crystal & space group & system & functional & remark & result \\
\hline
Hf$_{2}$TiGeO$_{8}$ & Pmmm & neutral vacancy on the hafnium sublattice (site 1 of 2), relative to the pure elements, supercell of 36 atoms & mBEEF & doubtful: it includes the strain energy of another functional's geometry & formation energy E$_{f}$ 16.55 eV \\
HfSnS$_{3}$Se & P3m1 & phosphorus-for-sulfur substitution (site 4 of 6), sublattice concentration 1/18 & HSE06+D3(BJ) & - & calculated energy of the lowest unoccupied state relative to the highest occupied state 0.763 eV; total magnetization of the cell 1 Bohr magnetons; maximum spin magnetic moment on a single atom 0.453 Bohr magnetons \\